Calculated properties

Task: estimate the PET-OMat-S+D3(BJ) (machine-learned potential) result for a 2D form of ordered GaTe₀.₅Se₀.₅ (P3m1) (number of layers: 2).
Answer: cleaving energy 0.32 J/m^2

Q: What does GGA-PBEsol give for a neutral Nb-site vacancy (site 2 of 5) in AlNb₁₄Ti (P4/mmm) (32-atom host supercell, chemical potentials taken from the elemental phases)?
A: The formation enthalpy is 2.13 eV.

Q: What does r2SCAN meta-GGA give for the (001) facet of europium(II) hydride (Pnma) (film 10.4 angstroms in thickness)?
A: The E_vac − E_CBM is 1.77 eV.

Q: What does PBEsol+DMFT give for Ga on the Ni site in a sheet of NiSn₂F₆ (substitution level 1/4)?
A: The largest lasting magnetic moment of any d shell in the paramagnetic regime is 1.944 μB and the largest instantaneous d-electron local moment is 1.961 μB.

Q: What does GGA-PBEsol give for S on the As site in K₄Na₂AsBi (P6̄m2) (substitution level 1/4) (remark: doubtful)?
A: The total spin moment ms of the cell is 0.249 μB and the largest on-site spin moment is 0.008 μB.

Q: What does PET-OMAD-S (machine-learned potential) give for neutral Au on the Sb site in SnAuPd₂Sb (P3m1) (30-atom host supercell, chemical potentials taken from the elemental phases)?
A: The formation enthalpy is 0.70 eV.

Q: What does r2SCAN meta-GGA give for Br substituting for Te in Rb2NaLiTe2 (P-4m2) (1 in 8)?
A: The cell length c is 8.335 Å, the average distance from the dopant site to its 4 nearest neighbors is 3.317 Å and the relative variation of the volume per atom is 2.252 %.

Task: estimate the PBEsol+DMFT result for the (100) facet of AlVO₃ (P2₁/m) (film 4.9 angstroms in thickness) (remark: not the ground state).
Answer: largest lasting magnetic moment of any d shell in the paramagnetic regime 1.953 μB and largest instantaneous d-electron local moment 2.190 μB

Q: What does r2SCAN meta-GGA give for a neutral Ti-site vacancy (next to 1 F and 5 O) in Ti₄Pb₂O₉F₂ (C2/m) (34 atoms/cell)?
A: The total spin moment ms of the cell is 2 μB and the largest on-site spin moment is 0.768 μB.

Q: What does r²SCAN+SOC give for Zn on the Cu site in CuPd₆Pt (P4/mmm) (substitution level 1/4) (remark: doubtful: it includes the strain energy of another functional's geometry)?
A: The substitution energy E_sub is -1.23 eV.

Q: What does HISS give for a neutral Zr vacancy (next to 4 S and 2 Se) in a sheet of Zr3S2Se4 (27-atom cell) (remark: doubtful)?
A: The E_vac − E_CBM is 4.55 eV.

Task: estimate the r²SCAN+D3(BJ) result for the (100) facet of BiMgBaH (P4/nmm) (film 4.7 angstroms in thickness).
Answer: calculated band gap 1.43 eV

Task: estimate the GGA-PBEsol result for Ir substituting for Ta in TaTe4 (C2/c) (1 in 6).
Answer: calculated E_gap (HOMO-LUMO) 0.000 eV

Task: estimate the r²SCAN-L result for Ta on the Ba site in cubic perovskite FeBaO₃ (substitution level 1/8).
Answer: near-Fermi-level density of states (DOS, window half-width ≈ 0.4 eV) 0.310 states/eV per atom, DOS spin polarization near EF -34.09 % and largest on-site spin moment 3.147 μB

Task: estimate the r2SCAN meta-GGA result for Se substituting for Sb in InAl4PSb4 (I-4) (1 in 12).
Answer: unit-cell edge length a 9.597 Å, cell length c 6.086 Å, average distance from the dopant site to its 4 nearest neighbors 2.648 Å and relative variation of the volume per atom -0.967 %

Task: estimate the GGA-PBEsol result for ordered Rb₀.₅Na₀.₅PbSb₀.₅As₀.₅ (Cm).
Answer: average volume per atom 33.5 Å³/atom

Task: estimate the GGA-PBEsol result for Sb on the Se site (site 4 of 6) in a sheet of ordered Hf₀.₈Zr₀.₂S₀.₈Se₁.₂ (doped with 16.7% antimony) (remark: doubtful).
Answer: total spin moment ms of the cell 0.285 μB and largest on-site spin moment 0.111 μB

Q: What does OFR2 give for a (001) film of ZrTi3Nb3 (about 15 Å thick (on the ordered crystal's own axes))?
A: The near-Fermi-level density of states (DOS, window half-width ≈ 0.2 eV) is 1.496 states/eV per atom.

Task: estimate the GGA-PBEsol result for the (110) surface of Co4PdNi (Amm2) (4.3 Å film).
Answer: net spin moment 1.37 μB per atom

Task: estimate the BEEF-vdW result for the (101) surface of Fe4CoAl (P4/mmm) (10.7 Å film) (remark: doubtful: it includes the strain energy of another functional's geometry).
Answer: surface energy per unit area 2.28 J/m^2

Task: estimate the r2SCAN meta-GGA result for Cd on the Cu site (next to 8 Al and 4 Pt) in Al₃Cu₂Pt₃ (P4mm) (substitution level 1/8).
Answer: unit-cell edge length a 3.964 Å, cell length c 7.446 Å, average distance from the dopant site to its 12 nearest neighbors 2.841 Å and relative variation of the volume per atom 2.411 %

Q: What does GW (G₀W₀@PBEsol) give for the (10-10) surface of Ba2MgF6 (P-3m1) (9.9 Å film) (remark: doubtful)?
A: The calculated smallest direct gap is 8.374 eV.

Task: estimate the HSE06 hybrid DFT result for RhRb₃Cl₆ (P3̄m1).
Answer: average volume per atom 36.1 Å³/atom

Task: estimate the PET-OMat-S (machine-learned potential) result for the (100) facet of GeSc₂Te₄ (I4̄m2) (film 8.7 angstroms in thickness).
Answer: surface energy per unit area 0.23 J/m^2

Q: What does DFT-LDA give for a 2D form of Pt₂HfS₆ (R3̄) (number of layers: 2)?
A: The E_vac − E_CBM is 4.95 eV.

Task: estimate the r²SCAN+rVV10 result for Pd₃Se₈ (R3̄).
Answer: near-Fermi-level density of states (DOS, window half-width ≈ 0.4 eV) 0.547 states/eV per atom

Q: What does GGA-PBEsol give for the (010) facet of PdRu₃Zr₂Si₃ (Amm2) (film 16.3 angstroms in thickness)?
A: The E_vac − EF is 3.82 eV.

Task: estimate the SevenNet-0 (machine-learned potential) result for CuRhIrSc₃ (C2/m).
Answer: bulk modulus B0 132 GPa

Q: What does HSE06 hybrid DFT give for the (101̄0) facet of InAu (P6₃/mmc) (film 7.4 angstroms in thickness)?
A: The calculated band gap is 0.00 eV.
In the lab, bulk InAu (phase not stated) shows a band gap of 0 eV (a metal, no gap).

Q: What does r2SCAN meta-GGA give for the (001) facet of FeNb₈ (Fmmm) (film 6.8 angstroms in thickness)?
A: The near-Fermi-level density of states (DOS, window half-width ≈ 0.2 eV) is 1.091 states/eV per atom, the DOS spin polarization near EF is 4.01 % and the largest on-site spin moment is 2.297 μB.

Q: What does GGA-PBEsol give for Ni on the Ga site in ordered In₀.₆Ga₀.₄P₀.₄Sb₀.₆ (C2) (substitution level 1/6)?
A: The substitution energy E_sub is 1.19 eV.

Q: What does MACE-MPA-0 (machine-learned potential) give for SrAs₂Se₂S₂ (P1)?
A: The average volume per atom is 29.2 Å³/atom.